r²SCAN predicts that Zr3FeRu2 (P4/mmm) has a nearest neighbours (Zr–Fe) of 2.78 Å and a nearest neighbours (Zr–Ru) of 2.81 Å.
r²SCAN predicts that MgPd8Au2 (C2/m) has a nearest neighbours (Pd–Pd) of 2.75 Å, a nearest neighbours (Mg–Pd) of 2.76 Å and a nearest neighbours (Pd–Au) of 2.79 Å.
r²SCAN gives UFeGa (P-62m) a nearest neighbours (Fe–Ga) of 2.58 Å and a nearest neighbours (U–Fe) of 2.83 Å.
r²SCAN predicts that CuHgPdO4 (Imma) has a nearest neighbours (Cu–O) of 1.97 Å, a nearest neighbours (Pd–O) of 2.01 Å and a nearest neighbours (Hg–O) of 2.22 Å.
r2SCAN+rVV10 predicts that C14H14FNO2 (P-1) has a nearest neighbours (C–H) of 1.08 Å, a nearest neighbours (C–O) of 1.21 Å, a nearest neighbours (C–F) of 1.34 Å, a nearest neighbours (C–C) of 1.38 Å and a nearest neighbours (C–N) of 1.40 Å.
r2SCAN+rVV10 predicts that CH5N5O6PbS (P-1) has a nearest neighbours (N–H) of 1.01 Å, a nearest neighbours (N–O) of 1.23 Å, a nearest neighbours (C–N) of 1.32 Å, a nearest neighbours (C–S) of 1.72 Å and a nearest neighbours (Pb–N) of 2.57 Å.
r²SCAN predicts that ZrCuIn (F-43m) has a nearest neighbours (Cu–In) of 2.69 Å and a nearest neighbours (Zr–Cu) of 2.69 Å.
r2SCAN+rVV10 predicts that CaSc4Sb5 (Immm) has a nearest neighbours (Sc–Sb) of 2.89 Å and a nearest neighbours (Ca–Sb) of 2.98 Å.
r2SCAN+rVV10 gives K2AcPuTe4 (P2/m) a nearest neighbours (Pu–Te) of 3.18 Å, a nearest neighbours (Ac–Te) of 3.31 Å and a nearest neighbours (K–Te) of 3.47 Å.
r²SCAN gives Hf2Mn (Fd-3m) a nearest neighbours (Hf–Mn) of 2.67 Å.
r²SCAN predicts that ScCr6P4 (P-6m2) has a nearest neighbours (Cr–P) of 2.35 Å and a nearest neighbours (Sc–P) of 2.77 Å.
r²SCAN gives Y5Ir4Pd (P4/mmm) a nearest neighbours (Y–Ir) of 2.93 Å and a nearest neighbours (Y–Pd) of 3.04 Å.
r²SCAN predicts that Y2Ni4Ga3 (Cmce) has a nearest neighbours (Ni–Ga) of 2.43 Å and a nearest neighbours (Y–Ni) of 2.76 Å.
r²SCAN gives YPtCuGa2 (P4/nmm) a nearest neighbours (Cu–Ga) of 2.43 Å, a nearest neighbours (Pt–Ga) of 2.47 Å and a nearest neighbours (Y–Pt) of 3.16 Å.
r²SCAN predicts that La3Pd2Ga9 (Immm) has a nearest neighbours (Pd–Ga) of 2.58 Å, a nearest neighbours (Ga–Ga) of 2.60 Å and a nearest neighbours (La–Ga) of 3.17 Å.
r²SCAN gives Y2Ta3Ge4 (P21/c) a nearest neighbours (Ta–Ge) of 2.59 Å and a nearest neighbours (Y–Ge) of 2.85 Å.
r2SCAN+rVV10 predicts that C13H14ClN3O2 (P2_1) has a nearest neighbours (H–O) of 0.97 Å, a nearest neighbours (C–H) of 1.08 Å, a nearest neighbours (N–N) of 1.13 Å, a nearest neighbours (C–O) of 1.22 Å, a nearest neighbours (C–C) of 1.39 Å and a nearest neighbours (C–Cl) of 1.74 Å.
r²SCAN gives Nb2GaB (P63/mmc) a nearest neighbours (Nb–B) of 2.24 Å and a nearest neighbours (Nb–Ga) of 2.83 Å.
r2SCAN+rVV10 gives Cs2YUSe4 (P2/m) a nearest neighbours (Y–Se) of 2.89 Å, a nearest neighbours (U–Se) of 2.96 Å and a nearest neighbours (Cs–Se) of 3.56 Å.
r²SCAN predicts that Ba4CuSb3O12 (Im-3m) has a nearest neighbours (Sb–O) of 1.93 Å, a nearest neighbours (Cu–O) of 2.20 Å and a nearest neighbours (Ba–O) of 2.92 Å.
r²SCAN predicts that Sr2Au4AlSn3 (P-4m2) has a nearest neighbours (Au–Al) of 2.70 Å, a nearest neighbours (Au–Sn) of 2.70 Å and a nearest neighbours (Sr–Sn) of 3.49 Å.
r2SCAN+rVV10 predicts that C26H40P2 (P-1) has a nearest neighbours (C–H) of 1.08 Å, a nearest neighbours (C–C) of 1.39 Å and a nearest neighbours (C–P) of 1.84 Å.
r²SCAN gives Y3Mg3PtAl2 (P-62m) a nearest neighbours (Mg–Pt) of 2.79 Å, a nearest neighbours (Mg–Al) of 2.89 Å and a nearest neighbours (Y–Pt) of 3.00 Å.
r²SCAN gives La3Ag8Al3 (C2/m) a nearest neighbours (Ag–Al) of 2.63 Å and a nearest neighbours (La–Ag) of 3.17 Å.
r2SCAN+U gives ZnFeP2O7 (P-1) a nearest neighbours (P–O) of 1.50 Å, a nearest neighbours (Fe–O) of 1.94 Å and a nearest neighbours (Zn–O) of 1.97 Å.
r²SCAN gives ZnRh5S8 (F-43m) a nearest neighbours (Rh–S) of 2.34 Å and a nearest neighbours (Zn–S) of 2.35 Å.
r2SCAN+rVV10 predicts that BiSb (P2/m) has a nearest neighbours (Sb–Sb) of 2.89 Å and a nearest neighbours (Bi–Sb) of 3.00 Å.
r²SCAN predicts that YV2Co10 (Immm) has a nearest neighbours (V–V) of 2.23 Å, a nearest neighbours (Co–Co) of 2.32 Å and a nearest neighbours (Y–Co) of 2.97 Å.
r2SCAN+rVV10 gives C8H11Cl3CuN4O3 (P-1) a nearest neighbours (O–H) of 0.97 Å, a nearest neighbours (N–H) of 1.03 Å, a nearest neighbours (C–H) of 1.08 Å, a nearest neighbours (C–O) of 1.21 Å, a nearest neighbours (C–N) of 1.32 Å and a nearest neighbours (Cu–N) of 1.98 Å.
r²SCAN gives CaLa3N4 (Pm-3m) a nearest neighbours (Ca–N) of 2.60 Å and a nearest neighbours (La–N) of 2.60 Å.
r²SCAN gives La8IrPt2C (P2/m) a nearest neighbours (La–C) of 2.65 Å, a nearest neighbours (La–Pt) of 2.88 Å and a nearest neighbours (La–Ir) of 2.89 Å.
r²SCAN predicts that Ti5Fe4Al (P4/mmm) has a nearest neighbours (Ti–Fe) of 2.53 Å and a nearest neighbours (Ti–Al) of 2.76 Å.